First-principles data

When In3AlGa2As3Sb3 [P31m] is calculated with PET-MAD-S 1.6 (machine-learned potential), the bulk modulus is 52 GPa.
When AuTa [Cmme, #67] is calculated with DFT-PBEsol, the bulk modulus is 200 GPa.
We ran DFT-PBEsol on HgZn5S5Se [P3m1] and found that its bulk modulus is 71 GPa.
We ran PET-OMAD-S (machine-learned potential) on Cu4P3S4 [P-1, #2] and found that its bulk modulus is 52 GPa.
When AlLiCu4 [C2/m, #12] is calculated with PET-OMAD-S (machine-learned potential), the bulk modulus is 113 GPa.
We ran Stillinger-Weber (force field) on Zn5STe4 [Imm2] and found that its bulk modulus is 69 GPa.
We ran MACE-MPA-0 (machine-learned potential) on HgCd2Se3 [Imm2, #44] and found that its bulk modulus is 39 GPa.
We ran DFT (r2SCAN) on Al3GaTi2 [R-3m, #166] and found that its bulk modulus is 122 GPa.
When Mo4Zr4SiGe3 [Pm, #6] is calculated with DFT (r2SCAN), the bulk modulus is 180 GPa.
When CoZrLiSi [F-43m, #216] is calculated with hybrid DFT (HSE06), the bulk modulus is 157 GPa.
When Cu4NiPt5 [P4/mmm, #123] is calculated with PET-OMat-S (machine-learned potential), the bulk modulus is 190 GPa.
When ZrFe2Cu6S8 [P-4m2, #115] is calculated with MACE-MPA-0 (machine-learned potential) (remark: not the ground state), the bulk modulus is 65 GPa.
We ran GFN1-xTB (tight binding) on Al5GaP4As2 [Cm, #8] and found that its bulk modulus is 68 GPa.
When V2WTaGeSi [Pm, #6] is calculated with PET-OMat-S (machine-learned potential), the bulk modulus is 199 GPa.
We ran DFT-PBEsol on Mn4Se3S [P-43m, #215] (remark: not the ground state) and found that its bulk modulus is 37 GPa.
We ran PET-MAD-S 1.6 (machine-learned potential) on MgGe2 [R-3m] and found that its bulk modulus is 60 GPa.
We ran r2SCAN+D3(BJ) on AsSeF [P2_1, #4] and found that its bulk modulus is 17 GPa.
When BiAg4 [C2/m, #12] is calculated with DFT (r2SCAN), the bulk modulus is 81 GPa.
We ran EAM (force field) on L12 FeNi3 [Pm-3m, #221] and found that its bulk modulus is 159 GPa.
We ran CHGNet 0.3.0 (machine-learned potential) on Ni3SrO4 [Pm-3n, #223] and found that its bulk modulus is 135 GPa.
We ran PET-MAD-S 1.6 (machine-learned potential) on AgSr5 [P4/mmm, #123] and found that its bulk modulus is 14 GPa.
When Ni6Fe5Mn [Cmmm, #65] is calculated with DFT-PBEsol, the bulk modulus is 192 GPa.
We ran PET-OMat-S (machine-learned potential) on GaPdCr6 [Pm-3, #200] and found that its bulk modulus is 216 GPa.
We ran DFT (r2SCAN) on Sc2Y2GaN5 [R-3m] and found that its bulk modulus is 192 GPa.
When AuNiNb6 [Pm-3, #200] is calculated with DFT (r2SCAN), the bulk modulus is 191 GPa.
We ran vdW-DF2 on In2Ir [Fm-3m, #225] (in the IrPb2 lattice) and found that its bulk modulus is 26 GPa.
We ran PET-OMat-S (machine-learned potential) on D1a Ni4W and found that its bulk modulus is 222 GPa.
When In2Ag6Ni3 [C2/m, #12] is calculated with MACE-MPA-0 (machine-learned potential), the bulk modulus is 96 GPa.
When Pd3Al5 [Pmmm] is calculated with EAM (force field) (remark: doubtful: it relaxed to a cell whose proportions differ from the given one's by over 8%), the bulk modulus is 112 GPa.
When Zn2RhY3 [P4/mmm, #123] is calculated with MACE-MPA-0 (machine-learned potential), the bulk modulus is 69 GPa.
When MnAgSi [P4/nmm, #129] is calculated with DFT-PBEsol, the bulk modulus is 134 GPa.
We ran MACE-MPA-0 (machine-learned potential) on Pt2NpGe2 [I4/mmm, #139] (remark: not the ground state) and found that its bulk modulus is 120 GPa.